{"formula": "clean CoSi2(111) with the surface stacking sequence Si/Co/Si", "case": "O atom (bonded to O, and to Si and Co of the surface; one of 2 alike) of intact adsorbed O3, coverage = 0.91/nm2", "xc": "r²SCAN+rVV10", "remark": "at best metastable, as a reacted form is lower", "O–O bond length [Å]": 1.49, "O–Si bond length to the surface [Å]": 1.77, "O–Co bond length to the surface [Å]": 2.01, "vertical position with respect to the top non-H surface atom prior to adsorption [Å]": 1.3}
{"formula": "gas-phase reaction [BCl2(OMe)]2 → 2 BCl2(OMe)", "xc": "r²SCAN-D4//PBE0-D3(BJ)", "remark": "not checked against measurements", "Δ_dissH(298 K) [kJ mol⁻¹]": 28.3}
{"formula": "bare Ni(100)", "xc": "PBEsol ΔSCF on r²SCAN+rVV10 geometries", "remark": "its calibration, in a metal, may not carry over", "Ni 2p3/2 XPS peak position in the bulk (interior line, binding energy from the Fermi level, calibrated to one measured peak) [eV]": 852.10}
{"formula": "clean copper (111) versus OH-terminated amorphous HfO2 (6.7 OH/nm²)", "case": "initial uptake of HfCl4 after the inhibitor butylphosphonic acid (100 Pa; a layer with a one-molecule gap in each cell wherever it stays), p_precursor = 10 Pa", "xc": "transition-state theory on r²SCAN+rVV10 (no better than guessing on published processes)", "remark": "this method missed its lab check on sticking probabilities; first steps on ideal surfaces, not a film's selectivity; one patch of a glass that a learned potential made; this approach missed its lab check on selectivity; uptake on Cu(111) is rough; uptake on HfO2 may be too high", "log10[uptake rate on Cu(111) / uptake rate on HfO2] at 150 °C": -9.8, "log10[uptake rate on Cu(111) / uptake rate on HfO2] at 250 °C": -8.8, "log10[uptake rate on Cu(111) / uptake rate on HfO2] at 350 °C": -8.1}
{"formula": "clean Ru(0001) surface", "case": "surface Ru atom (bonded to 9 Ru, and to N of the adsorbate; 0.1 Å above the adsorbate-free surface's top heavy atom; one of 4 alike) beside reacted Ta(NMe2)5 (split into C8H24N4Ta (on Ru) and C2H6N (on Ru)), coverage = 0.99/nm2", "xc": "PBEsol ΔSCF on r²SCAN+rVV10 geometries", "remark": "its lab check passed, but had no case like this; other products may be lower", "Ru 3d5/2 core-level binding energy relative to E_F (calibrated against one experimental peak) [eV]": 279.85, "XPS chemical shift of Ru 3d5/2 from the substrate component [eV]": -0.15}
{"formula": "CuAu-I ordered GaInAs2", "case": "V_As–V_In pair, In and Ga in alternate (001) planes (the real alloy is mostly random), charge 0, atom: In with 3 As at 2.57 to 2.60 Å, 3.1 Å from the defect", "xc": "HSE06 ΔSCF on r²SCAN geometries", "remark": "such values missed their lab check, which had only other elements; one k-point can split like atoms by about 0.3 eV", "In 3d binding energy shift with respect to the pristine bulk [eV]": 0.69}
{"formula": "non-crystalline InGaZnO4 formed by cooling at 270 kelvin per picosecond", "case": "Ga atom (neighbours O at 1.87, 1.92, 1.98, 1.99 and 2.06 Å; nearest metal In at 3.00 Å; 4.92 Å from the defect) at an O vacancy (charge +1; the missing O was bonded to 1 In, 1 Ga and 2 Zn; nearest metals Ga at 1.8 Å, In at 2.1 Å, Zn at 2.3 Å, Zn at 2.5 Å and In at 3.6 Å)", "xc": "r²SCAN", "remark": "a learned potential made the glass; this form is never the stable one in HSE06", "local s spin magnetization inside the PAW sphere [electrons]": 0.004, "α minus β p-electron population in the atom's PAW sphere [electrons]": 0.004, "on-site d spin population (PAW sphere) [electrons]": 0.001}
{"formula": "the gas-phase dissociation Sb(vinyl)3⁺ (rearranged) → Sb(vinyl)2 + C2H3⁺", "xc": "ωB97M-V//ωB97X-D3(BJ)", "remark": "not checked against measurements", "dissociation energy at 0 K [eV]": 4.50}
{"formula": "hydroxylated monoclinic HfO2(-111) surface (2.3 terminal OH/nm², 2.3 bridging OH/nm²)", "case": "surface O atom (bonded to 3 Hf, and to Mo of the adsorbate; 1.1 Å below the adsorbate-free surface's top heavy atom) beside the adsorbed product of the step O-H* + MoOCl4 → O-MoOCl3* + HCl, coverage = 0.76/nm2", "xc": "HSE06 ΔSCF on r²SCAN+rVV10 geometries", "remark": "its lab check passed, but had no case like this; the product may have lower forms", "O 1s XPS binding energy referred to the vacuum level of the surface before adsorption and calibrated to a single measured peak [eV]": 535.27, "XPS chemical shift of O 1s from the substrate component [eV]": 0.07}
{"formula": "first intermediate in the aqueous cleavage of the Si-Si bond of Si(SiH3)2(OH)-SiH3 (a cluster model of silicon) by water (helped by NH3)", "case": "3 further explicit waters, etchant at 1 mol/L, associative path; at this point: adduct", "xc": "B3LYP-D4/C-PCM", "interatomic distance r(Si-Si) for the bond to the departing group [Å]": 2.352}
{"formula": "gas-phase dissociative ionization e⁻ + Mn(MeCp)(CO) → Mn(CO)⁺ + MeCp + 2 e⁻", "xc": "r²SCAN-D4//ωB97X-D3(BJ)", "remark": "not checked against measurements", "thermodynamic threshold (T = 0 K) [eV]": 10.24}
{"formula": "amorphous oxide with a metal composition of In:Ga:Zn = 4:2:3", "case": "In atom (bonded to 5 O; 3.80 Å from the defect) at an O vacancy (charge 0; the missing O was bonded to 3 In; nearest metals In at 1.5 Å, In at 2.1 Å, In at 2.5 Å, Zn at 2.8 Å and Zn at 3.3 Å)", "xc": "r²SCAN", "remark": "not checked against measurements; a learned potential made the glass; with the core hole its sign may differ", "ΔE_B(In 1s, initial state) with respect to the pristine-film In average [eV]": 0.24, "ΔE_B(In 1s, initial state) with respect to the same site in the defect-free cell [eV]": 0.10}